GGA-PBEsol run on monoclinic SrLaAgS3 (C2/m) (remark: doubtful) finished: hole mass (harmonic mean over directions) = 0.442 m_e